- Y₂Zr₂O₇ pyrochlore: DD-r²SCANH with spin-orbit coupling calculated Eg 5.33 eV
- Sr₂Bi₂ZnTi₃O₁₂ (C2): HSE06 calculated Eg 4.12 eV
- TaMoN (P4/nmm): PBEsol calculated Eg 0.00 eV
- Na₆BeO₄ (P6₃mc): r2SCAN calculated Eg 2.71 eV